First-principles data

HSE06 on r²SCAN geometries predicts that an In atom (bonded to 6 O at 2.16 to 2.23 Å) in a-InGaZnO$_{4}$ cooled at a rate of 270 × 10¹² K/s (defect-free, quenched sample 1) (remark: such values missed their lab check, which had only other elements; a learned potential made the glass) has a QCC C_Q for In-115 of 167 MHz.
DFT-r2SCAN predicts that an In atom (bonded to 7 O at 2.13 to 2.56 Å) in amorphous In-Ga-Zn-O (In:Ga:Zn = 5:1:6) (defect-free, quenched sample 1) (remark: such values missed their lab check, which had only other elements; a learned potential made the glass) has a QCC C_Q for In-115 of 241 MHz and an asymmetry η$_{Q}$ of the quadrupole coupling tensor of 0.25.
r²SCAN with semicore states predicts that an In atom (bonded to 5 O at 2.08 to 2.22 Å) in In$_{2}$O$_{3}$ in the amorphous phase (defect-free, quenched sample 4) (remark: such values missed their lab check, which had only other elements; a learned potential made the glass) has a QCC C_Q for In-115 of 208 MHz.
HSE06 on r²SCAN geometries gives an In atom (bonded to 6 O; to 5 O without the defect; 2.18 Å from the defect) at an O vacancy (charge +2; the missing O was bonded to 4 In; nearest metals In at 2.2 Å, In at 2.2 Å, In at 2.7 Å, In at 3.4 Å and In at 3.7 Å) in amorphous In-Ga-Zn-O (In:Ga:Zn = 4:1:1) (remark: such values missed their lab check, which had only other elements; a learned potential made the glass; includes a lasting rearrangement of the glass) a QCC C_Q for In-115 of 269 MHz.